First-principles data

PBEsol on HSE06 geometries predicts that a Co interstitial in α-Al₂O₃ [#167] (charge +2, spin 3/2, about Ci symmetry, nucleus: Al with 6 O at 1.83 to 2.03 Å, 3.69 Å from the atom with the most spin, mean of 2 alike) (remark: the isotropic part lacks core polarization) has a ²⁷Al isotropic hyperfine coupling constant of 2.49 MHz and a ²⁷Al anisotropic hyperfine constant b (A∥ = a + 2b) of 0.57 MHz. PBEsol on HSE06 geometries gives a Cr atom occupying an Al lattice site in 2H-AlN (charge 0, spin 3/2, about Cs symmetry, nucleus: Al with 4 N at 1.89 to 1.90 Å, 3.11 Å from the atom with the most spin, mean of 2 alike) (remark: the isotropic part lacks core polarization) a ²⁷Al isotropic hyperfine coupling constant of 7.58 MHz and a ²⁷Al anisotropic hyperfine constant b (A∥ = a + 2b) of 0.76 MHz. r²SCAN on HSE06 geometries predicts that the complex formed by an Al atom occupying a Hf lattice site and a Nb atom occupying a Hf lattice site in monoclinic HfO₂ (charge +1, spin 1/2, about C1 symmetry, nucleus: Al with 6 O at 1.84 to 2.09 Å, part of the defect, 2.07 Å from the atom with the most spin) (remark: a lower, rearranged state exists; the isotropic part lacks core polarization) has a ²⁷Al isotropic hyperfine coupling constant of -17.0 MHz and a ²⁷Al anisotropic hyperfine constant b (A∥ = a + 2b) of 0.68 MHz.